Simulation summary

r²SCAN+rVV10 gives a Si dangling bond (backed by three Si) near the interface of SiO2 on Si0.75Ge0.25(001) strained to Si (0.8 Å into the Si0.75Ge0.25 from interface 2, total charge 0, reaction: Si-F + H2O → Si-OH + HF) (remark: one path at one site in one model; may include a change elsewhere in the stack; not checked against measurements) an E_a,fwd of 0.71 eV, a reverse energy barrier of 0.38 eV and a ΔE_rxn of 0.33 eV.

DD-r²SCAN + one-dimensional multiphonon theory with HSE06 coupling predicts that a mercury atom occupying a silicon lattice site in 4H-SiC (Si_h site, net magnetic moment 3 μB when the charge is +1 and 2 μB when it is 0) (remark: other routes probably dominate; such values missed their lab check badly, and real capture can be far faster) has a σ_p (direct multiphonon, 300 K, q = 0) of 4.1e-19 cm².

rev-vdW-DF2 gives the band of the Al-Cl stretch of Cl bonded to Al and Mo (mixed with the motion of the slab's own bonds; 3 modes per cell) at the reacting site after the step MoOCl4 → MoOCl3* + Cl* on bare Al(111) (1.1 nm² cell) (remark: not checked against measurements; the product may have lower forms) an integrated IR absorption intensity per cell, polarised along the surface normal of 11 km/mol.

r²SCAN+rVV10 gives ZrCl₄ adsorbed on monolayer MoS₂ (freestanding) (non-dissociative adsorption, θ = 0.72 nm⁻²) a sum of the net atomic Bader charges over the adsorbate of -0.01 e and a vacuum-level change caused by the adsorbate of 0.06 eV.

r²SCAN with HSE06 band edges predicts that a platinum interstitial in wurtzite ZnO (remark: a lower state may be missing; spin-orbit coupling matters here, and is left out; less sure for a partly filled d or f shell; an unsure finite-size correction; the host's gap may be too narrow) has a (4+/2+) thermodynamic transition level above the valence band edge of 0.53 eV and a (4+/2+) thermodynamic transition level below the conduction band edge of 2.01 eV.

HSE06 hybrid DFT gives a Si dangling bond (backed by three Si, a centre of the Pb family) near the interface of Si(001) surface covered with Si₂N₂O (0.8 Å into the Si from interface 1, total charge 0, reaction: Si-H → H in one of that atom's back bonds) (remark: one path at one site in one model; the products have a lower arrangement; this method missed its lab check) a reverse energy barrier of 0.05 eV and a ΔE_rxn of 1.70 eV.

HSE06 at r²SCAN's lattice gives a hydrogen interstitial next to a sodium atom occupying a zinc lattice site in cubic ZnS (charge 0, C3v symmetry, local vibrational mode: the 2nd highest of 8, a bend or wag of H across its bond to S, 2-fold degenerate) a harmonic mode frequency ω (64-site supercell, Brillouin zone sampled at one point) of 517 cm⁻¹.

HSE06 ΔSCF on r²SCAN+rVV10 geometries predicts that a Cl atom (in Cl4Ta; bonded to Ta, and to Hf of the surface; Cl-Ta 2.49 Å, Cl-surface Hf 2.59 Å) of the adsorbed product of the step O-H* + TaCl5 → O-TaCl4* + HCl on hydroxylated monoclinic HfO₂(-111) surface (2.3 terminal OH/nm², 2.3 bridging OH/nm²) (adsorbate coverage of 0.76 per nm²) (remark: its lab check passed, but had no case like this; the product may have lower forms) has a Cl 2p3/2 BE (vs. E_vac of the adsorbate-free surface, one-point calibration to experiment) of 204.15 eV.

r²SCAN+rVV10 gives a surface Si atom (bonded to 4 Ni and Si, and to Si of the adsorbate; 0.1 Å above the adsorbate-free surface's top heavy atom) beside reacted SiBr4 (split into Br3Si (on Ni and Si) and Br (on Si)) on pristine NiSi(010) in the Pnma setting with b as the smallest lattice parameter (adsorbate coverage of 0.89 per nm²) (remark: the thin slab distorts; the surface is metastable, as it has a lower form; other products may be lower) a Si-Ni bond length (min) of 2.32 Å, a longest Si-Ni bond distance of 2.41 Å, a Si–Si bond length of 2.45 Å and a Si–Si bond length to the adsorbate of 2.33 Å.

scalar-relativistic MP2 gives a neutral Sc atom interacting with a neutral Ni atom in vacuum (ΔE = E_pair − ΣE_atom, lowest electronic state identified) (remark: not checked against measurements) a pair interaction energy at an interatomic distance of 0.6 Å of 547.1 eV, a pair interaction energy at an interatomic distance of 0.7 Å of 294.6 eV, a pair interaction energy at an interatomic distance of 0.8 Å of 168.0 eV, a pair interaction energy at an interatomic distance of 0.9 Å of 99.12 eV, a pair interaction energy at an interatomic distance of 1 Å of 58.17 eV and a pair interaction energy at an interatomic distance of 1.1 Å of 32.39 eV.

RPBE gives a carbon interstitial in Hf₂Si [I4/mcm] (remark: not checked against measurements) a formation energy above that of the most favorable C site, at the Hf-rich extreme where the formation energy of a native defect falls to zero of 1.72 eV, a formation energy above that of the most favorable C site, at the Si-rich extreme where the formation energy of a native defect falls to zero of 0.00 eV and a formation energy relative to the most stable C site, at the midpoint of the chemical potential range of 0.00 eV.

transition-state theory on r²SCAN+rVV10 (no better than guessing on published processes) gives the initial uptake of bis(cyclopentadienyl)cobalt after the inhibitor bis(dimethylamino)dimethylsilane (100 Pa; a layer with a one-molecule gap in each cell wherever it stays, which leaves SiOCH with none) on Cu(111) (bare) versus SiOCH, represented by methylated amorphous SiO₂ with 2.8 Si–CH₃ and 1.4 OH per nm² (at 10 Pa precursor) (remark: this method missed its lab check on sticking probabilities; first steps on ideal surfaces, not a film's selectivity; one patch of a glass that a learned potential made; the slab may have a lower form; this approach missed its lab check on selectivity; uptake on Cu(111) may be too high) an orders of magnitude by which uptake on Cu(111) is faster than on SiOCH at 150 °C of 7.7, an orders of magnitude by which uptake on Cu(111) is faster than on SiOCH at 250 °C of 6.0 and an orders of magnitude by which uptake on Cu(111) is faster than on SiOCH at 350 °C of 4.8.

r2SCAN meta-GGA gives a manganese atom occupying a gallium lattice site in InGaZnO₄ [P2/m] (cation-ordered phase, lowest-total-energy configuration at each defect charge) (remark: not checked against measurements) a relaxation volume in charge state +1 with the Fermi level at the valence band maximum of 0.9 Å^3 and a relaxation volume in charge state +1 with the Fermi level at the conduction band minimum of 4.0 Å^3.

transition-state theory on ωB97M-V//r²SCAN+rVV10 with a CCSD(T) cluster correction gives the ligand transfer F* + SiCl4 → Cl* + SiFCl3, which hands Cl to a top Si atom (originally bonded to 3 O and 1 F) on α-cristobalite SiO2(101) with 4.9 F per nm² (1.63 nm² cell) (remark: r2SCAN+rVV10 missed its lab check on barriers) a lg(r/s⁻¹) per free surface site at 150 °C, starting from the gas at a pressure of 1 Torr of -23.1, a lg(r/s⁻¹) per free surface site at 250 °C, starting from the gas at a pressure of 1 Torr of -18.5, a lg(r/s⁻¹) per free surface site at 350 °C, starting from the gas at a pressure of 1 Torr of -15.4, a log10(k/s⁻¹) from the adsorbed state at 150 °C of -16.0, a log10(k/s⁻¹) from the adsorbed state at 250 °C of -10.7 and a log10(k/s⁻¹) from the adsorbed state at 350 °C of -7.1.

dielectric-dependent range-separated hybrid r²SCAN gives free-standing 1T-SnS₂ monolayer with Pb at the Sn site (remark: such values missed their lab check) a (0/-) thermodynamic transition level above the valence band edge of 2.62 eV, a (0/-) thermodynamic transition level below the conduction band edge of 0.97 eV, a position of the 0/-1 defect transition level relative to E_vac of -5.41 eV, a (-/2-) thermodynamic transition level above the valence band edge of 3.24 eV, a (-/2-) thermodynamic transition level below the conduction band edge of 0.35 eV and a position of the -1/-2 defect transition level relative to E_vac of -4.79 eV.

harmonic transition-state theory on rev-vdW-DF2 gives CH₃CH₂CH₂CH₂(ads) → CH₃CH₂CH₂CH(ads) + H(ads) on Si-terminated tetragonal WSi₂(112) (remark: this method missed its lab check on barriers; the barrier may be too low, as DFT didn't follow the whole path) a lg(k_fwd/s⁻¹) at 200 °C of -2.3, a lg(k_fwd/s⁻¹) at 300 °C of 0.4, a lg(k_fwd/s⁻¹) at 400 °C of 2.3 and a log10 of the backward rate constant in site⁻¹ s⁻¹ at 300 °C and unit coverages of 3.3.